## gaseous Cr(CO)4(PF3)⁺, doublet, cation of: tetracarbonyl(trifluorophosphine)chromium
ωB97X-D3(BJ) results
remark: a ground state's spin is unsure
largest C-Cr-P angle: 178 degrees